Calculated properties

zinc-blende GaSb [F-43m], Fe on Ga's site, charge -1, 4 unpaired electrons, no free-carrier scattering / r2SCAN + T-matrix and Boltzmann transport (remark: this method missed its lab check on dopants that give free carriers; the defect's scattering is probably a little low; leaves out scattering by the defect's spin or reorientation) / critical defect concentration for a 10% drop in κ<sub>L</sub> at 300 K 1.5e+19 cm⁻³ / critical defect concentration for a 50% drop in κ<sub>L</sub> at 300 K 2.4e+20 cm⁻³
Ge, Na<sub>Ge</sub>, relaxed off-site Na, interstitial–vacancy-like configuration, defect charge -3, excluding scattering by free electrons and holes / HSE06 (partly with r2SCAN force constants) + T-matrix and Boltzmann transport (remark: the same calculation in r2SCAN missed its lab check on dopants that give free carriers; from a small supercell, whose images affect the defect strongly; rough, as an atom is too loosely held to be harmonic) / critical defect concentration for a 10% drop in κ<sub>L</sub> at 300 K 3.5e+18 cm⁻³ / critical defect concentration for a 50% drop in κ<sub>L</sub> at 300 K 5.5e+19 cm⁻³
wurtzite InN [P63mc], vacancy on N's site, charge +1, no free-carrier scattering, averaged over directions / PBEsol (partly with r2SCAN force constants) + T-matrix and Boltzmann transport (remark: the same calculation in r2SCAN missed its lab check on dopants that give free carriers; the defect's scattering is probably a little low; the host's gap nearly or wholly closes in this functional; a lower structure may have been missed; this charge state may not be the stable one) / critical defect concentration for a 10% drop in κ<sub>L</sub> at 300 K 2.4e+18 cm⁻³ / critical defect concentration for a 50% drop in κ<sub>L</sub> at 300 K 3.8e+19 cm⁻³